Simulation summary

With ωB97M-V//ωB97X-D3(BJ), we obtain for dissociative electron ionisation of an isolated GeHCl2 molecule into GeCl2⁺, atomic hydrogen and 2 outgoing electrons (remark: not checked against measurements) a thermochemical threshold energy at 0 K of 11.36 eV.